Calculated properties

Q: What does r²SCAN+rVV10 give for single Re atom on suspended single-layer 1H-MoSe2 with one V_Se in the top face (deposited from above, final relaxed position)?
A: The Bader effective charge of Re, positive for electron loss is 0.08 e, the μ_Re (Hirshfeld) is 2.55 Bohr magnetons, the M_tot is 3 Bohr magnetons and the nearest-neighbour Re–Mo distance is 2.59 angstrom.